Computed values

Crystal, Case, Method, Minimum bond length from adsorbed-species hydrogen to surface boron [Å]
H atom adsorbed on Mo(110) at a B precoverage of 23.2 nm⁻², A = 1.12 nm², rev-vdW-DF2, 1.21